Computed values

We ran DFT (r2SCAN) on N at the coincidence interface of Ru(0001) with N-terminated wurtzite AlN(000-1) (one solute atom per 0.76 nm², matched at 4:3 surface cells, rotated by 30°, AlN strained by 0.5% and 0.5%) (remark: not checked against measurements; an idealized interface, with no sites tried inside the AlN) and found that its segregation energy from interstitial solution in bulk ruthenium to the energetically most favourable site (negative if bound) is -0.63 eV.
We ran RPBE on H at the coincidence interface of Ru(0001) with Ti(0001) (one solute atom per 1.01 nm², matched at 16:13 surface cells, rotated by 13.9°, Ti strained by 2.2% and 2.2%) (remark: not checked against measurements; an idealized interface, with no sites tried inside the Ti) and found that its segregation energy from interstitial solution in bulk ruthenium to the energetically most favourable site (negative if bound) is -0.95 eV.
When N at the Σ7 (0001) twist grain boundary in hcp Ru (one solute atom per 1.33 nm²) is calculated with DFT (r2SCAN) (remark: this method missed its lab check), the segregation energy from interstitial solution in bulk ruthenium to the energetically most favourable site (negative if bound) is -1.51 eV.
We ran DFT-PBEsol on N-segregated Ru(0001)/α-quartz SiO2(0001) coincidence interface, O-terminated (one solute atom per 0.82 nm², matched at 13:4 surface cells, rotated by 13.9°, SiO2 strained by -0.9% and -0.9%) (remark: not checked against measurements; an idealized interface, with no sites tried inside the SiO2) and found that its segregation energy from interstitial solution in bulk ruthenium to the energetically most favourable site (negative if bound) is -1.95 eV.
When C at the coincidence interface of Ru(0001) with bcc Ta(110) (one solute atom per 0.76 nm², matched at 6:5 surface cells, rotated by 19.5°, Ta strained by 0.2% and -1.8%) is calculated with DFT-PBEsol (remark: not checked against measurements; an idealized interface, with no sites tried inside the Ta), the segregation energy from interstitial solution in bulk ruthenium to the energetically most favourable site (negative if bound) is -1.69 eV.
When N at the Ru(0001)/TiN(001) coincidence interface (one solute atom per 1.01 nm², matched at 16:11 surface cells, rotated by 4.3°, TiN strained by 3.1% and -0.2%) is calculated with DFT (r2SCAN) (remark: not checked against measurements; an idealized interface, with no sites tried inside the TiN), the segregation energy from interstitial solution in bulk ruthenium to the energetically most favourable site (negative if bound) is -1.27 eV.
We ran RPBE on B at the coincidence boundary between Ru (0001) and 3C-SiC (111) terminated by Si (one solute atom per 0.76 nm², matched at 4:3 surface cells, rotated by 30°, SiC strained by 1.4% and 1.4%) (remark: not checked against measurements; an idealized interface, with no sites tried inside the SiC) and found that its segregation energy from interstitial solution in bulk ruthenium to the energetically most favourable site (negative if bound) is -1.30 eV.
We ran DFT (r2SCAN) on O at the coincidence interface of Ru(0001) with N-terminated WC-type TaN(0001) (one solute atom per 1.01 nm², matched at 16:13 surface cells, rotated by 13.9°, TaN strained by 2.2% and 2.2%) (remark: not checked against measurements; an idealized interface, with no sites tried inside the TaN) and found that its segregation energy from interstitial solution in bulk ruthenium to the energetically most favourable site (negative if bound) is -2.10 eV.
We ran DFT (r2SCAN) on boron at the coincidence interface joining Ru(0001) to β-Si3N4(0001) (one solute atom per 1.58 nm², matched at 25:3 surface cells, rotated by 30°, Si3N4 strained by 2.6% and 2.6%) (remark: not checked against measurements; an idealized interface, with no sites tried inside the Si3N4) and found that its segregation energy from interstitial solution in bulk ruthenium to the energetically most favourable site (negative if bound) is -1.84 eV.